Simulation summary

polar Pca2₁ orthorhombic ZrO2 (0% biaxial strain relative to the polar phase's (111) plane, lowest-energy orientation for this phase) was studied in r2SCAN (remark: not checked against measurements), where its short lattice constant of the pseudocubic cell equals 5.072 angstrom, its second-longest pseudocubic lattice parameter equals 5.097 angstrom and its longest cell edge in the pseudocubic setting equals 5.286 angstrom.
Sb-doped orthorhombic Pbcn HfO2 with 18.8% of cation sites doped and charge-compensating O vacancies on 4.69% of O sites (zero stress, one Hf26Sb6O61 special quasirandom structure (SQS)) was studied in r2SCAN (remark: not checked against measurements), where its short lattice constant of the pseudocubic cell equals 4.978 angstrom, its second-longest pseudocubic lattice parameter equals 5.243 angstrom and its longest cell edge in the pseudocubic setting equals 5.689 angstrom.
Within r2SCAN, t-phase (P42/nmc) Hf0.5Zr0.5O2 with Si dopants on 6.25% of cation sites and non-charge-compensating vacancies on 1.56% of O sites (zero stress, one Hf15Zr15Si2O63 special quasirandom structure (SQS)) (remark: not checked against measurements; the tetragonal cell is distorted, and is tetragonal only on average) is found to have a short lattice constant of the pseudocubic cell of 5.046 angstrom, a second-longest pseudocubic lattice parameter of 5.066 angstrom and a longest cell edge in the pseudocubic setting of 5.215 angstrom.
Within r2SCAN+rVV10, La-W co-doped m-HfO2 (P21/c), 6.25 cat% La and 3.12 cat% W (zero stress, one Hf29La2WO64 special quasirandom structure (SQS)) (remark: not checked against measurements) is found to have a short lattice constant of the pseudocubic cell of 5.128 angstrom, a second-longest pseudocubic lattice parameter of 5.218 angstrom and a longest cell edge in the pseudocubic setting of 5.284 angstrom.
antipolar orthorhombic (Pbca) HfO2 with Si on 6.25% of the cation sites (clamped to the polar phase's (111) plane at 0% biaxial strain, in its own lowest orientation, one quasi-random Hf30Si2O64 cell) was studied in PBEsol (remark: not checked against measurements), where its short lattice constant of the pseudocubic cell equals 4.987 angstrom, its second-longest pseudocubic lattice parameter equals 5.031 angstrom and its longest cell edge in the pseudocubic setting equals 5.201 angstrom.
Gd-doped polar orthorhombic Hf0.5Zr0.5O2 (Pca2₁) with Gd on 6.25% of cation sites and charge-compensating vacancies on 1.56% of O sites (-3% biaxial strain relative to the polar phase's (111) plane, lowest-energy orientation for this phase, one Hf15Zr15Gd2O63 SQS cell) was studied in LDA (remark: not checked against measurements), where its short lattice constant of the pseudocubic cell equals 4.980 angstrom, its second-longest pseudocubic lattice parameter equals 5.013 angstrom and its longest cell edge in the pseudocubic setting equals 5.139 angstrom.
P42/nmc HfO2 containing 3.12% uncompensated V_O per O site (Hf32O62 cell, energetically most favorable orientation of this phase when held to the polar phase's (001) plane at 0% equibiaxial strain) was studied in LDA (remark: not checked against measurements), where its short lattice constant of the pseudocubic cell equals 4.974 angstrom, its second-longest pseudocubic lattice parameter equals 4.988 angstrom and its longest cell edge in the pseudocubic setting equals 5.182 angstrom.
P21/c monoclinic ZrO2 with 6.25% La and 6.25% Al cation-site substitution and 3.12% compensating O-site vacancies (zero stress, one Zr28La2Al2O62 special quasirandom structure (SQS)) was studied in r2SCAN+rVV10 (remark: not checked against measurements), where its short lattice constant of the pseudocubic cell equals 5.150 angstrom, its second-longest pseudocubic lattice parameter equals 5.230 angstrom and its longest cell edge in the pseudocubic setting equals 5.261 angstrom.
Within r2SCAN, non-polar orthorhombic (Pbcn) HfO2 with Ce on 6.25% of the cation sites (stress-free, one quasi-random Hf30Ce2O64 cell) is found to have a short lattice constant of the pseudocubic cell of 4.943 angstrom, a second-longest pseudocubic lattice parameter of 5.240 angstrom and a longest cell edge in the pseudocubic setting of 5.739 angstrom.
Within r2SCAN+rVV10, tin-doped Hf0.5Zr0.5O2, monoclinic P21/c polymorph, 6.25% cation-site doping (0% biaxial strain relative to the polar phase's (111) plane, lowest-energy orientation for this phase, one Hf15Zr15Sn2O64 SQS cell) (remark: not checked against measurements; the monoclinic phase is strongly distorted) is found to have a short lattice constant of the pseudocubic cell of 5.066 angstrom, a second-longest pseudocubic lattice parameter of 5.179 angstrom and a longest cell edge in the pseudocubic setting of 5.400 angstrom.
tetragonal (P42/nmc) ZrO2 with Ba on 6.25% of the cation sites and compensating vacancies on 3.12% of the O sites (clamped to the polar phase's (111) plane at +2% biaxial strain, in its own lowest orientation, one quasi-random Zr30Ba2O62 cell) was studied in LDA (remark: not checked against measurements; the tetragonal cell is distorted, and is tetragonal only on average), where its short lattice constant of the pseudocubic cell equals 5.108 angstrom, its second-longest pseudocubic lattice parameter equals 5.129 angstrom and its longest cell edge in the pseudocubic setting equals 5.180 angstrom.
Within r2SCAN, Ba-Ta co-doped m-ZrO2 (P21/c), 3.12 cat% Ba and 6.25 cat% Ta (zero stress, one Zr29Ta2BaO64 special quasirandom structure (SQS)) (remark: not checked against measurements) is found to have a short lattice constant of the pseudocubic cell of 5.167 angstrom, a second-longest pseudocubic lattice parameter of 5.242 angstrom and a longest cell edge in the pseudocubic setting of 5.326 angstrom.
Within r2SCAN, Ti-substituted Pbca Hf0.5Zr0.5O2 (antipolar orthorhombic), Ti/(all cations) = 6.25% (+3% biaxial strain relative to the polar phase's (001) plane, lowest-energy orientation for this phase, one Hf15Zr15Ti2O64 SQS cell) (remark: not checked against measurements) is found to have a short lattice constant of the pseudocubic cell of 4.887 angstrom, a second-longest pseudocubic lattice parameter of 5.181 angstrom and a longest cell edge in the pseudocubic setting of 5.423 angstrom.
P21/c monoclinic ZrO2 with 6.25% La and 3.12% Si cation-site substitution and 1.56% compensating O-site vacancies (zero stress, one Zr29La2SiO63 special quasirandom structure (SQS)) was studied in HSE06 (remark: not checked against measurements), where its short lattice constant of the pseudocubic cell equals 5.200 angstrom, its second-longest pseudocubic lattice parameter equals 5.208 angstrom and its longest cell edge in the pseudocubic setting equals 5.374 angstrom.
Al-doped polar orthorhombic ZrO2 (Pca2₁) with Al on 6.25% of cation sites and charge-compensating vacancies on 1.56% of O sites (+3% biaxial strain relative to the polar phase's (001) plane, lowest-energy orientation for this phase, one Zr30Al2O63 SQS cell) was studied in LDA (remark: not checked against measurements), where its short lattice constant of the pseudocubic cell equals 4.897 angstrom, its second-longest pseudocubic lattice parameter equals 5.150 angstrom and its longest cell edge in the pseudocubic setting equals 5.345 angstrom.
the tetragonal (P42/nmc) phase of ZrO2 doped with Mg on 3.12% of cation sites, with 1.56% of the O sites vacant for charge compensation (0% biaxial strain relative to the polar phase's (111) plane, lowest-energy orientation for this phase, one Zr31MgO63 SQS cell) was studied in r2SCAN+rVV10 (remark: not checked against measurements), where its short lattice constant of the pseudocubic cell equals 5.082 angstrom, its second-longest pseudocubic lattice parameter equals 5.084 angstrom and its longest cell edge in the pseudocubic setting equals 5.194 angstrom.
t-phase Hf0.5Zr0.5O2 (space group P42/nmc) with 6.25 cation% Al and 6.25 cation% Ta (+2% biaxial strain relative to the polar phase's (001) plane, lowest-energy orientation for this phase, one Hf14Zr14Al2Ta2O64 SQS cell) was studied in LDA (remark: not checked against measurements; the tetragonal cell is distorted, and is tetragonal only on average), where its short lattice constant of the pseudocubic cell equals 4.966 angstrom, its second-longest pseudocubic lattice parameter equals 5.058 angstrom and its longest cell edge in the pseudocubic setting equals 5.297 angstrom.
Within LDA, monoclinic (P21/c) ZrO2 with La on 6.25% of the cation sites and Nb on 6.25% of the cation sites (stress-free, one quasi-random Zr28La2Nb2O64 cell) (remark: not checked against measurements) is found to have a short lattice constant of the pseudocubic cell of 5.112 angstrom, a second-longest pseudocubic lattice parameter of 5.213 angstrom and a longest cell edge in the pseudocubic setting of 5.246 angstrom.
Within r2SCAN+rVV10, tetragonal (P42/nmc) HfO2 with Be on 3.12% of the cation sites and compensating vacancies on 1.56% of the O sites (clamped to the polar phase's (111) plane at +2% biaxial strain, in its own lowest orientation, one quasi-random Hf31BeO63 cell) (remark: not checked against measurements; the tetragonal cell is distorted, and is tetragonal only on average) is found to have a short lattice constant of the pseudocubic cell of 5.054 angstrom, a second-longest pseudocubic lattice parameter of 5.107 angstrom and a longest cell edge in the pseudocubic setting of 5.182 angstrom.
Within HSE06, Hf0.75Zr0.25O2:La (6.25 cat%) in the monoclinic P21/c phase with compensating V_O on 1.56% of sites (zero stress, one Hf23Zr7La2O63 special quasirandom structure (SQS)) (remark: not checked against measurements) is found to have a short lattice constant of the pseudocubic cell of 5.159 angstrom, a second-longest pseudocubic lattice parameter of 5.222 angstrom and a longest cell edge in the pseudocubic setting of 5.329 angstrom.
the non-polar Pbcn phase of Hf0.5Zr0.5O2 with 12.5% of the cations replaced by Al and 12.5% by Ta (zero stress, one Hf12Zr12Al4Ta4O64 special quasirandom structure (SQS)) was studied in PBEsol (remark: not checked against measurements), where its short lattice constant of the pseudocubic cell equals 4.861 angstrom, its second-longest pseudocubic lattice parameter equals 5.119 angstrom and its longest cell edge in the pseudocubic setting equals 5.631 angstrom.
non-polar orthorhombic (Pbcn) Hf0.5Zr0.5O2 with Ti on 25% of the cation sites (stress-free, one quasi-random Hf12Zr12Ti8O64 cell) was studied in r2SCAN+rVV10 (remark: not checked against measurements), where its short lattice constant of the pseudocubic cell equals 4.858 angstrom, its second-longest pseudocubic lattice parameter equals 5.118 angstrom and its longest cell edge in the pseudocubic setting equals 5.639 angstrom.
nitrogen-doped t-HfO2 (P42/nmc), anion-site dopant fraction 3.12%, compensating oxygen-vacancy fraction 1.56% of O sites (Hf32O61N2 supercell, zero stress) was studied in PBEsol (remark: not checked against measurements; the tetragonal cell is distorted, and is tetragonal only on average; the atoms moved further after the cell was relaxed, which leaves some stress), where its short lattice constant of the pseudocubic cell equals 5.050 angstrom, its second-longest pseudocubic lattice parameter equals 5.053 angstrom and its longest cell edge in the pseudocubic setting equals 5.145 angstrom.
antipolar orthorhombic (Pbca) HfO2 with Ca on 3.12% of the cation sites and compensating vacancies on 1.56% of the O sites (clamped to the polar phase's (111) plane at +2% biaxial strain, in its own lowest orientation, one quasi-random Hf31CaO63 cell) was studied in LDA (remark: not checked against measurements), where its short lattice constant of the pseudocubic cell equals 5.010 angstrom, its second-longest pseudocubic lattice parameter equals 5.054 angstrom and its longest cell edge in the pseudocubic setting equals 5.229 angstrom.
Within r2SCAN+rVV10, polar orthorhombic (Pca21) Hf0.5Zr0.5O2 with Al on 6.25% of the cation sites and compensating vacancies on 1.56% of the O sites (clamped to the polar phase's (001) plane at +2% biaxial strain, in its own lowest orientation, one quasi-random Hf15Zr15Al2O63 cell) (remark: not checked against measurements) is found to have a short lattice constant of the pseudocubic cell of 4.964 angstrom, a second-longest pseudocubic lattice parameter of 5.119 angstrom and a longest cell edge in the pseudocubic setting of 5.345 angstrom.
cerium-doped HfO2, monoclinic P21/c polymorph, 6.25% cation-site doping (-1% biaxial strain relative to the polar phase's (001) plane, lowest-energy orientation for this phase, one Hf30Ce2O64 SQS cell) was studied in PBEsol (remark: not checked against measurements), where its short lattice constant of the pseudocubic cell equals 4.995 angstrom, its second-longest pseudocubic lattice parameter equals 5.195 angstrom and its longest cell edge in the pseudocubic setting equals 5.329 angstrom.
non-polar orthorhombic (Pbcn) Hf0.5Zr0.5O2 with Mg on 3.12% of the cation sites and compensating vacancies on 1.56% of the O sites (stress-free, one quasi-random Zr16Hf15MgO63 cell) was studied in r2SCAN+rVV10 (remark: not checked against measurements), where its short lattice constant of the pseudocubic cell equals 4.979 angstrom, its second-longest pseudocubic lattice parameter equals 5.188 angstrom and its longest cell edge in the pseudocubic setting equals 5.630 angstrom.
the tetragonal (P42/nmc) phase of ZrO2 doped with Ca on 3.12% of cation sites, with 1.56% of the O sites vacant for charge compensation (+2% biaxial strain relative to the polar phase's (111) plane, lowest-energy orientation for this phase, one Zr31CaO63 SQS cell) was studied in PBEsol (remark: not checked against measurements; the tetragonal cell is distorted, and is tetragonal only on average), where its short lattice constant of the pseudocubic cell equals 5.115 angstrom, its second-longest pseudocubic lattice parameter equals 5.116 angstrom and its longest cell edge in the pseudocubic setting equals 5.221 angstrom.
Within PBEsol, polar orthorhombic (Pca21) Hf0.5Zr0.5O2 with Mg on 3.12% of the cation sites and compensating vacancies on 1.56% of the O sites (clamped to the polar phase's (111) plane at -3% biaxial strain, in its own lowest orientation, one quasi-random Zr16Hf15MgO63 cell) (remark: not checked against measurements) is found to have a short lattice constant of the pseudocubic cell of 4.994 angstrom, a second-longest pseudocubic lattice parameter of 5.023 angstrom and a longest cell edge in the pseudocubic setting of 5.166 angstrom.
Within r2SCAN+rVV10, antipolar orthorhombic HfO2 (Pbca) with 6.25 cat.% La, 3.12 cat.% Ce and charge-compensating oxygen vacancies (1.56% of O sites) (zero stress, one Hf29La2CeO63 special quasirandom structure (SQS)) (remark: not checked against measurements) is found to have a short lattice constant of the pseudocubic cell of 5.036 angstrom, a second-longest pseudocubic lattice parameter of 5.116 angstrom and a longest cell edge in the pseudocubic setting of 5.256 angstrom.
P42/nmc Hf0.5Zr0.5O2 containing 4.69% uncompensated V_O per O site (zero stress, one Hf16Zr16O61 special quasirandom structure (SQS)) was studied in r2SCAN+rVV10 (remark: not checked against measurements), where its short lattice constant of the pseudocubic cell equals 5.055 angstrom, its second-longest pseudocubic lattice parameter equals 5.057 angstrom and its longest cell edge in the pseudocubic setting equals 5.172 angstrom.
Within r2SCAN, tetragonal (P42/nmc) HfO2 with La on 6.25% of the cation sites and Ta on 6.25% of the cation sites (stress-free, one quasi-random Hf28La2Ta2O64 cell) (remark: not checked against measurements; the tetragonal cell is distorted, and is tetragonal only on average) is found to have a short lattice constant of the pseudocubic cell of 5.113 angstrom, a second-longest pseudocubic lattice parameter of 5.120 angstrom and a longest cell edge in the pseudocubic setting of 5.218 angstrom.